DFT results

formula	space group	case	method	E_surf [J m⁻²]
AlInO₃(112̄0) surface	No. 161	7.8 Å film	PBE	1.16